First-principles data

Q: What does DFT-PBEsol give for Ba8LaYC10 (space group P4)?
A: The density of states within about 0.4 eV of the Fermi energy is 1.064 states/eV per atom.

Task: estimate the DFT-PBEsol result for La5ZnPb3 (space group #193) (-1.6% biaxial strain parallel to (0001)).
Answer: density of states within about 0.4 eV of the Fermi energy 1.136 states/eV per atom, E(ε) − E(0) 6.600 meV atom⁻¹ and avg. in-plane stress (+ = tension) -2.060 GPa

Q: What does DFT-r2SCAN give for SnSiMn6Ge4 (space group #191) (remark: doubtful)?
A: The density of states within about 0.4 eV of the Fermi energy is 0.368 states/eV per atom.

Q: What does rev-vdW-DF2 give for TiPt3S3Te4Se (space group #8) (+2.4% biaxial strain in (100), no Poisson relaxation)?
A: The density of states within about 0.4 eV of the Fermi energy is 0.338 states/eV per atom, the E(ε) − E(0) is 12.36 meV atom⁻¹ and the avg. in-plane stress (+ = tension) is 3.510 GPa.

Task: estimate the DFT (LDA) result for Ta8SeS3 (space group #107) (pressure: 3 GPa).
Answer: density of states within about 0.4 eV of the Fermi energy 0.505 states/eV per atom

Task: estimate the DFT-PBEsol result for Ti3WO8 (space group Immm).
Answer: density of states within about 0.4 eV of the Fermi energy 0.524 states/eV per atom, DOS spin polarization near E_F 7.57 % and largest single-site spin moment (m_max) 0.119 μB

Task: estimate the DFT-r2SCAN result for VMoB3 (space group Amm2) (Amm2 order with 56% unlike pairs).
Answer: density of states within about 0.4 eV of the Fermi energy 0.372 states/eV per atom and total-energy difference E − E(ordered C2/m) -5.887 meV atom⁻¹

Task: estimate the vdW-DF2 result for Ba2AgB2S6 (space group #12).
Answer: density of states within about 0.4 eV of the Fermi energy 0.164 states/eV per atom